HSE06 on r2SCAN geometries gives GaP (F-43m) with Te on 3.12% of the P sites (7.7×10²⁰ cm⁻³) (periodic array of neutral dopants, at the undoped r2SCAN lattice, no spin-orbit coupling) (remark: not checked against measurements) a VBM energy of the doped crystal relative to the pristine VBM, after alignment at the host cores of -0.028 eV, a remaining spectral weight at the top of the valence band of 99 %, a Te-projected weight of the valence-band edge of 3.6 %, a shift of the conduction band minimum on doping, referenced to the host atomic cores of -0.097 eV, a remaining spectral weight at the bottom of the conduction band of 90 % and a CBM weight on Te of 3.0 %.
HSE06 gives a complex of a substitutional N impurity at the O site and a substitutional N impurity at the O site (N_O–N_O) in argutite (GeO2) (global-minimum configuration found for each charge state) (remark: the supercell may bias an open shell's anisotropy; not checked against measurements) a rate of change of formation energy with (001) in-plane biaxial tensile strain at charge 0 of -70 meV/%, a dE_f/dε for uniaxial stress ∥ [100] (ε > 0 in tension, q = 0, min. over orientations) of -22 meV/% and a highest slope of formation energy vs. tensile strain among defect orientations, uniaxial stress along [100], charge 0 of -16 meV/%.
DD-RSH-CAM gives Ta on Ga's site in GaAl3P4 [P-43m] (an ordered alloy) a d_min(Ta–P), q = +2 of 2.40 Å, a Ta dopant offset from the lattice site at q = +2 of 0.02 Å, a d_min(Ta–P), q = +1 of 2.42 Å, a Ta dopant offset from the lattice site at q = +1 of 0.01 Å, a d_min(Ta–P), q = 0 of 2.45 Å and a Ta dopant offset from the lattice site at q = 0 of 0.01 Å.
PBEsol ΔSCF on r2SCAN+rVV10 geometries gives an O atom (bonded to Ru, and to Hf of the surface) of intact adsorbed RuO4 on hydroxylated monoclinic HfO2(-111) slab carrying 2.3 terminal OH groups, 2.3 bridging OH groups and 2.3 H2O molecules per square nanometer of surface (at a coverage of 0.76/nm²) (remark: not checked against measurements; a bond of the surface opens; less sure, as electrons probably drifted into a level that the hole pulls down) an O 1s XPS chemical shift referenced to the O atom bonded to Ru in the free RuO4 molecule of -4.10 eV.